Simulation summary

Ag2BeCl4 (Fd-3m), ion: Ag, by: vacancy / the learned potential PET-MAD (on structures that it relaxed and DFT didn't) / vacancy-mediated Ag migration barrier (MLIP): 0.16 eV / ML-potential V_Ag diffusion barrier E_mig for transport in all three directions: 0.16 eV